Compound & Symmetry & Theory & Remark & Magnetic moment [μ_B/atom] & experiment \\
\hline
tetragonal VMoO$_5$ & P4/n, #85 & DFT-r2SCAN & in its own antiferromagnetic order & 0.0 & - \\
inverse spinel Fe$_2$TiO$_4$ & Imma, #74 & PBE+U & - & 0.0 & Fe2TiO4 (spinel, Fd-3m): saturation moment per atom = 0.0514 μB \\
perovskite KCoF$_3$ & - & rev-vdW-DF2 & in its own antiferromagnetic order & 0.0 & - \\
spinel ZnFe$_2$O$_4$ & - & r2SCAN0 & - & 1.4 & - \\